Simulation summary

Compound, System, Functional, Remark, Result
"cubic-phase TaN (100) surface, bare before adsorption, with 20.8 × 10¹⁴ H atoms/cm² adsorbed", simulation cell with a 0.77 nm² cross-section parallel to the surface, r2SCAN+rVV10, "a rebuilt layer, which a real surface needn't reach; from a provisional projection; r2SCAN+rVV10's magnetism here may be an artefact; the slab may be too thin; the starting surface has a lower form", mean ICOHP of the intact back bonds to N before the modification (surface Ta bonded to 4 H of the added atoms) -3.91 eV; mean ICOHP of the intact back bonds to N after the modification (surface Ta bonded to 4 H of the added atoms) -2.88 eV
"GaN(10-10), starting from the clean surface, with 3.0 N per nm² each exchanged for 3 Br", simulation cell with a 0.99 nm² cross-section parallel to the surface, r2SCAN+rVV10, "a rebuilt layer, which a real surface needn't reach; from a provisional projection", mean ICOHP of the intact back bonds to N before the modification (surface Ga bonded to 1 Br of the added atoms) -6.14 eV; mean ICOHP of the intact back bonds to N after the modification (surface Ga bonded to 1 Br of the added atoms) -6.11 eV